DFT results

PET-OMAD-S (machine-learned potential) gives In5GaAl4Sb10 (space group Pm) a polycrystalline shear modulus in the Voigt-Reuss-Hill approximation of 23.06 GPa, a Hill Young's modulus E_H of 59.18 GPa, an ω_max(Γ) of the simulation cell of 310.4 cm^-1 and an E_mix (ref. Ga3Al2Sb5 and In3Al2Sb5, both Cm) of 2.117 meV/atom.

PET-OMat-S (machine-learned potential) predicts that Ru2GeSi (space group P21) has a polycrystalline shear modulus in the Voigt-Reuss-Hill approximation of 78.59 GPa, a Hill Young's modulus E_H of 205.7 GPa, an isotropic Poisson ratio (VRH) of 0.309, a v_L (polycrystal) of 5.613 km/s, an isotropic aggregate V_S of 2.954 km/s and a Debye temperature (elastic) of 408.4 K.

PBEsol+D3 predicts that Zn2SO (space group P-4m2) has a polycrystalline shear modulus in the Voigt-Reuss-Hill approximation of 34.86 GPa, a Hill Young's modulus E_H of 93.40 GPa, an E_mix (ref. ZnO and ZnS, both F-43m) of 93.38 meV/atom, an isotropic Poisson ratio (VRH) of 0.340, a v_L (polycrystal) of 5.378 km/s and an isotropic aggregate V_S of 2.650 km/s.

SevenNet-l3i5+D3(BJ) (machine-learned potential) predicts that Ba2SrPbF4Cl2I2 (space group Pm) has a polycrystalline shear modulus in the Voigt-Reuss-Hill approximation of 13.75 GPa, a Hill Young's modulus E_H of 36.32 GPa, an ω_max(Γ) of the simulation cell of 280.4 cm^-1 and an E_mix (ref. BaSrF2ClI and BaPbF2ClI, both Pm) of -7.163 meV/atom.

PET-OMAD-S+D3(BJ) (machine-learned potential) predicts that Mg3Zn3Al4N8 (space group C2) has a polycrystalline shear modulus in the Voigt-Reuss-Hill approximation of 69.00 GPa, a Hill Young's modulus E_H of 177.8 GPa, an ω_max(Γ) of the simulation cell of 758.7 cm^-1, an isotropic Poisson ratio (VRH) of 0.289, a v_L (polycrystal) of 7.464 km/s and an isotropic aggregate V_S of 4.069 km/s.

PBEsol+D3(BJ) gives Na2Li4CdCl8 (space group I4/mmm) a polycrystalline shear modulus in the Voigt-Reuss-Hill approximation of 19.61 GPa, a Hill Young's modulus E_H of 48.37 GPa, an ω_max(Γ) of the simulation cell of 361.2 cm^-1, an isotropic Poisson ratio (VRH) of 0.233, a v_L (polycrystal) of 4.538 km/s and an isotropic aggregate V_S of 2.677 km/s.

PET-MAD-S 1.6 (machine-learned potential) predicts that Y2TiAlN4 (space group P-42m) has a polycrystalline shear modulus in the Voigt-Reuss-Hill approximation of 52.53 GPa, a Hill Young's modulus E_H of 140.9 GPa, an ω_max(Γ) of the simulation cell of 619.4 cm^-1, an E_mix (ref. Y3AlN4 and Ti3AlN4, both P-43m) of -12.29 meV/atom, an isotropic Poisson ratio (VRH) of 0.341 and a v_L (polycrystal) of 6.987 km/s.

MACE-MPA-0 (machine-learned potential) predicts that HfTaZr6Si8 (space group Pm) has a polycrystalline shear modulus in the Voigt-Reuss-Hill approximation of 104.5 GPa, a Hill Young's modulus E_H of 256.4 GPa, an ω_max(Γ) of the simulation cell of 368.2 cm^-1, an E_mix (ref. HfZr3Si4 and TaZr3Si4, both Pm) of -0.565 meV/atom, an isotropic Poisson ratio (VRH) of 0.226 and a v_L (polycrystal) of 6.582 km/s.

MACE-MPA-0 (machine-learned potential) gives Ge3Sn3N8 (space group P-6) a polycrystalline shear modulus in the Voigt-Reuss-Hill approximation of 47.36 GPa, a Hill Young's modulus E_H of 125.7 GPa, a stiffness matrix element C11 of 182.8 GPa, a stiffness matrix element C12 of 95.09 GPa, a stiffness matrix element C13 of 72.04 GPa and a stiffness matrix element C33 of 247.5 GPa.

PET-OMat-S (machine-learned potential) gives Mn4Co3IrSi4 (space group Pm) a polycrystalline shear modulus in the Voigt-Reuss-Hill approximation of 80.72 GPa, a Hill Young's modulus E_H of 206.9 GPa, an ω_max(Γ) of the simulation cell of 436.6 cm^-1, an E_mix (ref. MnCoSi and MnIrSi, both Pnma) of 9.758 meV/atom, an isotropic Poisson ratio (VRH) of 0.282 and a v_L (polycrystal) of 5.842 km/s.

DFT (PBE) gives IrCoSi2 (space group P21) (remark: doubtful) a polycrystalline shear modulus in the Voigt-Reuss-Hill approximation of 84.19 GPa, a Hill Young's modulus E_H of 225.9 GPa, an isotropic Poisson ratio (VRH) of 0.341, a v_L (polycrystal) of 5.811 km/s, an isotropic aggregate V_S of 2.851 km/s and a Debye temperature (elastic) of 412.8 K.

DFT (PBEsol) gives Rb2SnI6 (space group Fm-3m) (remark: doubtful) a polycrystalline shear modulus in the Voigt-Reuss-Hill approximation of 2.57 GPa, a Hill Young's modulus E_H of 7.20 GPa, a stiffness matrix element C11 of 12.62 GPa, a stiffness matrix element C12 of 12.30 GPa, a stiffness matrix element C44 of 7.78 GPa and an isotropic Poisson ratio (VRH) of 0.403.

EAM (force field) gives Fe2Pt3Ni (space group P2/m) a polycrystalline shear modulus in the Voigt-Reuss-Hill approximation of 54.78 GPa, a Hill Young's modulus E_H of 151.3 GPa, an isotropic Poisson ratio (VRH) of 0.381, a v_L (polycrystal) of 4.167 km/s, an isotropic aggregate V_S of 1.827 km/s and a Debye temperature (elastic) of 262.9 K.

PET-OMat-S (machine-learned potential) predicts that NiPd3SiGe3 (space group Pm) has a polycrystalline shear modulus in the Voigt-Reuss-Hill approximation of 44.88 GPa, a Hill Young's modulus E_H of 120.5 GPa, an ω_max(Γ) of the simulation cell of 356.3 cm^-1, an E_mix (ref. Pd4SiGe3 and Ni4SiGe3, both P21/m) of 18.50 meV/atom, an isotropic Poisson ratio (VRH) of 0.343 and a v_L (polycrystal) of 4.741 km/s.

PET-OMAD-S+D3(BJ) (machine-learned potential) predicts that NaCl-type SrS has a polycrystalline shear modulus in the Voigt-Reuss-Hill approximation of 34.55 GPa, a Hill Young's modulus E_H of 86.23 GPa, a stiffness matrix element C11 of 136.4 GPa, a stiffness matrix element C12 of 17.25 GPa, a stiffness matrix element C44 of 23.59 GPa and an isotropic Poisson ratio (VRH) of 0.248.

PET-MAD-S 1.6 (machine-learned potential) gives Sc2Ga4YAlN8 (space group I-4m2) a polycrystalline shear modulus in the Voigt-Reuss-Hill approximation of 62.00 GPa, a Hill Young's modulus E_H of 164.7 GPa, an ω_max(Γ) of the simulation cell of 703.0 cm^-1 and an E_mix (ref. ScGa2AlN4 and ScGa2YN4, both P-42m) of 33.59 meV/atom.